Computed values

CrPd5Sb in #123 by DFT (r2SCAN) -> absolute local spin moment on Cr including SOC 3.53 μ_B
TiSbO3Cl in #12 by r²SCAN+rVV10 -> heat of formation -2.3 eV/atom